1. (110)-oriented silicon in which every top surface atom carries one H atom, etch step (*Si)(*SiH)2SiF + HF(g) + NH3(g) → (*SiH)2SiF2 + *SiH + NH3(g) (HF breaking the Si-Si back bond, with NH3 as the proton's relay), A_cell = 1.25 nm²: transition-state theory on rev-vdW-DF2//r²SCAN+rVV10 (remark: r2SCAN+rVV10 missed its lab check on barriers; the saddle may be that of another motion) log10 of the rate constant in s⁻¹ for passage from the adsorbed state through the TS at 25 °C -10.1, log10 of the rate constant in s⁻¹ for passage from the adsorbed state through the TS at 250 °C -1.1, log10 of the rate constant in s⁻¹ for passage from the adsorbed state through the TS at 600 °C 3.5
2. β-Si3N4(0001) with 6.0 NH2 and 6.0 NH per nm², reaction Ga-N-H* + TiCl4 → Ga-N-TiCl3* + HCl (next cycle's ligand exchange; following N-H* + GaMe3 → N-GaMe2* + CH4 and then N-GaMe2* + NH3 → N-GaMe(NH2)* + CH4 and then N-GaMe(NH2)* + NH3 → N-Ga(NH2)2* + CH4; the grafted Ga is bonded to one N and one NH2 of the surface), 1.50 nm² cell: transition-state theory on HSE06-D3(BJ)//r²SCAN+rVV10 with a ωB97M-V cluster correction (remark: r2SCAN+rVV10 missed its lab check on barriers; a higher saddle may lie on the way; the products lie above the transition state; this method's largest rise lies between other states) lg(k/s⁻¹) for passage over the barrier from the adsorbed state at 100 °C -0.7, lg(k/s⁻¹) for passage over the barrier from the adsorbed state at 200 °C 2.1, lg(k/s⁻¹) for passage over the barrier from the adsorbed state at 300 °C 3.9, lg(k/s⁻¹) for passage over the barrier from the adsorbed state at 400 °C 5.1
3. hydroxylated α-cristobalite SiO2(101) (single silanols, 4.9 OH/nm²), reaction Al-O-H* + AlMe3 → Al-O-AlMe2* + CH4 (next cycle's ligand exchange; following O-H* + AlMe3 → O-AlMe2* + CH4 and then O-AlMe2* + H2O → O-AlMe(OH)* + CH4 and then O-AlMe(OH)* + H2O → O-Al(OH)2* + CH4; the grafted Al is bonded to one O and one OH of the surface), A_cell = 1.63 nm²: transition-state theory on r²SCAN+rVV10 (remark: this method missed its lab check on barriers; a barrierless path may exist; the reference surface relaxed to a lower form; the starting fragment isn't quite the equation's) lg(k/s⁻¹) for passage over the barrier from the adsorbed state at 100 °C 9.5, lg(k/s⁻¹) for passage over the barrier from the adsorbed state at 200 °C 10.3, lg(k/s⁻¹) for passage over the barrier from the adsorbed state at 300 °C 10.8, lg(k/s⁻¹) for passage over the barrier from the adsorbed state at 400 °C 11.2
4. bare MgO(100), ligand transfer O* + SOBr2 → O-SOBr* + Br*, which hands Br to a top Mg atom (originally bonded to 5 O), 1.41 nm² cell: transition-state theory on HSE06-D3(BJ)//r²SCAN+rVV10 (remark: not checked against measurements; the ligand ends on another atom) lg(k/s⁻¹) at 150 °C, reactant already adsorbed 5.8, lg(k/s⁻¹) at 250 °C, reactant already adsorbed 7.1, lg(k/s⁻¹) at 350 °C, reactant already adsorbed 8.0